Calculated properties

Within OFR2, TiRhSn in P6₃/mmc is found to have a volume of 16.5 Å³/atom.